DFT results

Within DFT-PBEsol, BaRh$_{2}$Cd intermetallic in R$\bar{3}$m is found to have an average DOS within approximately ±0.2 eV of the Fermi level of 0.610 states/eV per atom, a G$_{H}$ of 27.87 GPa, a Young's modulus (Voigt–Reuss–Hill average) of 74.15 GPa, a C$_{11}$ of 184.8 GPa, a C$_{12}$ of 83.63 GPa and a C$_{13}$ of 21.20 GPa.
the sodium barium titanium oxide NaBaTi$_{2}$O$_{6}$ in P4/mmm was studied in DFT-PBEsol (remark: doubtful: two programs disagree under PBEsol), where its lowest zone-centre optic mode frequency (negative when imaginary) equals -81.53 1/cm.